First-principles data

At the DFT-PBEsol level, KMnH3 [Pm-3m] shows an E_form of 0.03 eV per atom.
According to DFT-PBE, TaOSe [Cmmm] has a softest optical mode frequency at q = 0 (negative if unstable) of 73.88 cm-1.
At the DFT-r2SCAN level, AuCu3-type ScIn3 [Pm-3m] shows a DOS near EF (about ±0.2 eV) of 0.483 states/eV per atom and a mean magnitude of the group velocity on the Fermi surface of 6.053 10⁵ m/s.
According to DFT-r2SCAN, HgZnAl6 [P4/mmm] (+2.4% biaxial strain in the (110) plane, other dimensions held) has a DOS near EF (about ±0.2 eV) of 0.349 states/eV per atom and an average in-plane stress (tensile positive) of 3.990 GPa.